| formula | system | functional | remark | change in zero-point energy on sublimation [kJ/mol] |
|---|---|---|---|---|
| solid Ba(C5Me5)2(C4H13N3) (C4H13N3 has SMILES NCCNCCN) | type: molecular crystal, space group: C2/c, Z (primitive): 4, model: ordered (actual crystal disordered) | rev-vdW-DF2 | this method missed its lab check on differences between like compounds | -3.9 |